Calculated properties

| Crystal | Space group | Case | Functional | Remark | Result |
|---|---|---|---|---|---|
| Ru2TbB2 | I4/mmm, tetragonal | - | HSE | - | mean atomic volume 14.8 Å³/atom |
| GaAlTl4La6 | C2/m, monoclinic | - | r²SCAN | - | average bond length from Ga to its 8 closest atoms 3.348 Å; average bond length from Al to its 8 closest atoms 3.398 Å |
| CNH6F | R3m, rhombohedral | +0.5% isotropic strain within the (0001) plane | HSE06+BSE | - | Eb^exc of the direct-exciton ground state 2.015 eV; energy of the lowest optically active exciton 6.457 eV; real part of the complex refractive index at 589 nm with excitonic effects 1.499 |
| Zr2LuY3P6 | Amm2, orthorhombic | - | r²SCAN | - | mean atomic volume 20.9 Å³/atom |
| IrRu | P3m1, trigonal | - | r2SCAN+rVV10 | - | mean atomic volume 13.8 Å³/atom |
| TlCs2Cl3 | Immm, orthorhombic | +0.75% isotropic strain within the (001) plane | SCAN+rVV10 | - | mean atomic volume 38.3 Å³/atom |
| NiRu3Sc2 | R-3m, rhombohedral | - | GGA-PBEsol | - | calculated bandgap 0.00 eV |
| LaCo2SiGe | I4mm | - | GGA-PBEsol | doubtful: it relaxed to a cell whose proportions differ from the given one's by over 8% | mean density of states in a window of roughly ±0.4 eV centred on EF 0.815 states/eV per atom; highest zone-center phonon frequency of the computed cell 385.4 cm-1; energy relative to the composition-weighted average of LaCo2Ge2 and LaCo2Si2 in their I4/mmm forms -1.949 meV atom⁻¹ |
| InNbO4 | Cmcm | - | HSE | - | calculated minimum direct band gap 5.278 eV |
| Ga2MgGe | P4/mmm, tetragonal | - | HSE | - | formation energy 0.01 eV/atom |
| AlGaInSc | Pmmm, orthorhombic | - | SevenNet-l3i5 (machine-learned potential) | - | lowest ω_opt(Γ) (< 0 if imaginary) 77.11 cm-1 |
| Zn2BeMgS4 | R3m, rhombohedral | - | mTASK | doubtful | effective mass of electrons 0.30 m_0 |
| V2TiHfGe2 | I4mm, tetragonal | - | SCAN+rVV10 | - | mean density of states in a window of roughly ±0.4 eV centred on EF 0.530 states/eV per atom |
| Al2CdBa2O6 | C2/m, monoclinic | - | BEEF-vdW | - | formation energy -2.45 eV/atom |
| CaAgSCl | R-3m | - | HSE06+D3 | without LO-TO splitting | maximum zone-center phonon frequency (no LO-TO splitting) 305 cm-1 |
| ordered Mg0.5Cd0.5S | R3m, rhombohedral | uniaxially strained by +1% along [0001] | revTPSS | - | strain energy per atom 0.473 meV atom⁻¹; σ_uniaxial (tensile > 0) 0.674 GPa |
| InRh2Fe | Fm-3m, cubic | - | RPA@PBEsol | doubtful: it includes the strain energy of another functional's geometry | formation energy -0.34 eV/atom |
| Ba4N2ClI | R-3m, rhombohedral | - | GGA-PBEsol | - | elastic constant C13 29.35 GPa; elastic constant C33 79.95 GPa; elastic constant C44 22.05 GPa; Poisson's ratio (Hill) 0.307; longitudinal sound speed in the polycrystalline material 3.570 km s⁻¹; polycrystalline shear wave velocity 1.885 km s⁻¹ |
| AlRbCs2Cl6 | Fm-3m, cubic | - | r2SCAN+D3(BJ) | - | average high-frequency dielectric constant 2.578; orientationally averaged refractive index in the long-wavelength limit 1.606; birefringence n∥ − n⊥ relative to the optic axis 0.000 |
| ordered Sn0.5Ge0.5 | Cmcm, orthorhombic | lattice fixed to that of AlGe | optB88-vdW | - | calculated bandgap 0.00 eV |
| In4AuCuSc6 | I4/mmm, tetragonal | +3% isotropic strain within the (001) plane | r²SCAN | - | lowest ω_opt(Γ) (< 0 if imaginary) -50.50 cm-1 |
| ordered Sc0.5In0.5N | R-3m, rhombohedral | pressurized to 8 GPa | LDA (VWN) | - | calculated minimum direct band gap 2.902 eV |
| SrPb2Br5Cl | Cm | - | PET-OMat-S (machine-learned potential) | - | formation energy -1.53 eV/atom |
| Pd4TaW | P4/mmm, tetragonal | - | r²SCAN | - | 300 K lattice-scattering resistivity in the basal plane 12.71 uOhm cm; e-ph resistivity at 300 K (I ∥ c) 22.64 uOhm cm; electron-phonon coupling constant λ 0.534; average distance an electron travels between collisions at 300 K 7.242 nm |
| Al2Ru | I4/mmm, tetragonal | uniaxially strained by -0.75% along [110] | MACE-MPA-0 (machine-learned potential) | - | lowest ω_opt(Γ) (< 0 if imaginary) 230.5 cm-1 |
| CsTiO6I | P312 | -3% biaxial strain in the (0001) plane | r²SCAN | - | lowest ω_opt(Γ) (< 0 if imaginary) 54.30 cm-1; average high-frequency dielectric constant 3.283; orientationally averaged refractive index in the long-wavelength limit 1.812; birefringence n∥ − n⊥ relative to the optic axis -0.306 |
| HP-Bi2O3 | - | +1.6% isotropic strain within the (10-10) plane | r2SCAN+rVV10+SOC | - | strain energy per atom 2.624 meV atom⁻¹; average in-plane stress (σxx + σyy)/2 (tensile > 0) 1.599 GPa |
| ZnLaMg2P3 | P6_3/mmc, hexagonal | - | r2SCAN+SOC | - | mean atomic volume 22.7 Å³/atom |
| B2AsSb | P-4m2, tetragonal | [100], [001] shear strain component = +1.5% | r²SCAN | without LO-TO splitting | maximum zone-center phonon frequency (no LO-TO splitting) 681 cm-1 |
| SnGe5S2Te4 | Cm, monoclinic | uniaxially strained by +1% along [100] | GGA-PBEsol | - | strain energy per atom 0.522 meV atom⁻¹; σ_uniaxial (tensile > 0) 0.660 GPa |
| Ga2LaSi2 | P-3m1, trigonal | - | AM05 | - | mean density of states in a window of roughly ±0.2 eV centred on EF 0.423 states/eV per atom |
| AlHg2LiSe4 | I-4, tetragonal | (110) in-plane biaxial strain of +3%, no out-of-plane cell relaxation | r²SCAN | doubtful | average high-frequency dielectric constant 7.028; orientationally averaged refractive index in the long-wavelength limit 2.651 |